DFT results

Q: What does r2SCAN+rVV10 give for B2SeS2 (space group Cm, No. 8)?
A: The calculated E_g (direct) is 1.66 eV.

Task: estimate the r2SCAN+U result for Cr2La2O5 (space group P42/m, No. 84).
Answer: magnetic moment per atom 0.0 μ_B/atom